DFT results

Crystal  System  Theory  Remark  Electric quadrupole coupling constant C_Q of the O-17 nucleus [MHz]
InGaZnO4 quenched into the amorphous state at 270 K ps⁻¹  O atom (bonded to 1 In, 1 Ga and 1 Zn; to 2 In, 1 Ga and 1 Zn without the defect; 1.55 Å from the defect) at interstitial H (charge -1; as a hydroxyl; nearest metals Zn at 2.6 Å, In at 2.7 Å, In at 2.7 Å, In at 2.7 Å and In at 2.9 Å)  LAK on r2SCAN geometries  such values missed their lab check; a learned potential made the glass; it may ionize in a larger cell; metals trap two of the electrons, and in HSE06 such forms are almost never as stable as charge +1  2.72